DFT results

[WO2(C9H6NO)(OH)2]⁻ in aqueous solution, distorted octahedral, singlet, ligand bound by 1 phenolic O and 1 ring N; ligand, in any protonation state: 8-hydroxyquinolinate by B3LYP-D4/C-PCM with no outer waters => internuclear distance between the most positively charged H and the O bonded to it 0.969 Å, zero-point vibrational energy (ZPVE) 426.7 kJ/mol, coordination number of W 6